First-principles data

formula; space group; method; result
MgGa2SeS2Te; P1; DFT-HSE06; calculated energy gap 2.9 eV
MgCdPb2P4; I-4; r2SCAN+rVV10; electron band mass 0.04 m_e